Al* on Rh(211) by r2SCAN+rVV10//rev-vdW-DF2 (remark: the same calculation in rev-vdW-DF2 missed its lab check; the slab's lower magnetic state isn't used) => formation energy (against Al(s)) -2.21 eV
free-standing (101)-oriented film of polar orthorhombic HfO$_{2}$ (Pmn21, 6 cation layers thick), indexed on a 3.4 × 5.1 × 3.8 Å cell, bare, faces named by its polarization as cut by r2SCAN+rVV10 (remark: not checked against measurements; the film left that phase as it relaxed, and what it became depends on the search; the k-mesh can miss a band edge) => ionisation energy (polarization's positive face) 7.44 eV, ionisation energy (polarization's negative face) 7.44 eV, electron affinity (polarization's positive face) 3.28 eV, electron affinity (polarization's negative face) 3.28 eV, calculated band gap (counting any surface states) 4.16 eV
ZB indium monoarsenide, Si$_{In}$ center, charge +1 by HSE06 (partly with r2SCAN force constants) + T-matrix (remark: not checked against measurements; the defect's scattering is probably a little low; a weak resonance can come from the cell's size) => resonant phonon-scattering frequency 2.6 THz
nitrogen-on-oxygen substitutional defect in amorphous indium-gallium-zinc oxide (In:Ga:Zn molar ratio of 1:1:2), at an O site originally bonded to Ga at 1.84 Å, Ga at 1.88 Å, Zn at 1.97 Å by HSE06 (remark: a learned potential made the glass; not checked against measurements, and a related check on crystals missed; one site in one model) => reaction energy of filling the O vacancy (negative if favourable) (from ½N2, charge 0 when empty and -1 when filled, Fermi level at the conduction band minimum) -0.24 eV, reaction energy of filling the O vacancy (negative if favourable) (from ½N2, charge +2 when empty and -1 when filled, Fermi level at the conduction band minimum) 0.51 eV
one Co atom on unsupported monolayer h-BN with a hole formed by removing one N and its three neighbours, its 6 rim atoms each bonded to one H, where it lands by r2SCAN+rVV10 => Bader charge of Co 0.11 e, Hirshfeld moment of Co 2.75 μB, net spin moment 3 μB, shortest Co-B distance 2.24 Å, shortest Co-N distance 2.32 Å
Si–N bond cleavage by HF together with H$_{3}$O⁺ in the silicon nitride cluster model Si(NH$_{2}$)$_{2}$F-NH$_{2}$ in aqueous solution, 3 further explicit waters, etchant at 1 mol/L, its parts already together, associative path by DLPNO-CCSD(T)/CBS//B3LYP-D4 plus ωB97M-V/SMD solvation (remark: this method missed its lab check) => Gibbs energy of the fourth intermediate relative to the separated reactants (adduct, 25 °C) -118.0 kJ/mol, Gibbs energy of the third transition state relative to the separated reactants (3 H transfers, 25 °C) -99.5 kJ/mol, Gibbs energy of the fifth intermediate relative to the separated reactants (adduct, 25 °C) -188.0 kJ/mol, Gibbs energy of the fourth transition state relative to the separated reactants (Si-N breaks, 25 °C) -136.6 kJ/mol, Gibbs energy of the product complex relative to the separated reactants (25 °C) -202.5 kJ/mol
EtSH adsorbed on AlN(0001), with NH2 on three in four of the top Al atoms and NH3 on the rest, coverage 1.00 per nm², intact by r2SCAN+rVV10 (remark: the slab has an unscreened polarization field) => deformation energy of the surface 0.01 eV, deformation energy of the adsorbate 0.00 eV, interaction energy of the deformed adsorbate and surface -0.40 eV, nonlocal dispersion term of the adsorption energy -0.22 eV
pair of neutral Y and Nb atoms in vacuum, lowest electronic state found, relative to the separate atoms by scalar-relativistic MP2 (remark: not checked against measurements) => interaction energy (1.5 Å apart) 17.07 eV, interaction energy (2 Å apart) -1.769 eV
W_Zr substitutional defect in amorphous Zr$_{41}$Si$_{11}$N$_{48}$, mean over sites by r²SCAN (remark: a learned potential made the glass) => Bader charge of W 1.85 e, Bader volume of W 13.3 Å³, magnetic moment of W 0.0 μB, distance from W to its nearest atom 1.94 Å
(111)-stacked superlattice of perovskite-structured SrTiO$_{3}$ and LaAlO$_{3}$, 3 and 1 cation planes in turn, stress-free by PBEsol (remark: not checked against measurements) => energy relative to 0.75 perovskite SrTiO3 + 0.25 perovskite LaAlO3 19.3 meV per formula unit
amorphous SiO$_{2}$ with a surface OH concentration of 4.1 × 10¹⁴ cm⁻², etch step (*O)3Si(OH) + H2O(g) → (*O)2Si(OH)2 + *OH (H2O breaking the Si-O back bond), at a site where one Si atom starts bonded to O at 1.59, O at 1.61, O at 1.64, O at 1.65 Å, 1.45 nm² cell by rev-vdW-DF2//r2SCAN+rVV10 (remark: not checked against measurements; one patch of a glass that a learned potential made; one site of one small amorphous model; the surface is metastable, as it has a lower form) => adsorption energy before reaction (negative if bound) -0.72 eV, reaction energy (from the separated reactants to the product) -1.08 eV, reaction energy (from the separated reactants to the product, at the best site found) -1.22 eV
a-InGaZnO$_{4}$ obtained at a quenching rate of 270 K ps⁻¹, In atom (neighbours O at 2.07, 2.15, 2.15, 2.20, 2.23 and 2.31 Å; nearest metal Ga at 2.99 Å; 4.33 Å from the defect) at interstitial H (charge 0; as H on metal; nearest metals Zn at 1.7 Å, Zn at 1.9 Å, In at 2.7 Å, Ga at 2.9 Å and Ga at 3.1 Å) by HSE06 on r2SCAN geometries (remark: a learned potential made the glass; the structure isn't a minimum in HSE06; this form is never the stable one in HSE06) => net s spin on the atom (in its PAW sphere) -0.001 electrons, net p spin on the atom (in its PAW sphere) 0.001 electrons, net d spin on the atom (in its PAW sphere) 0.001 electrons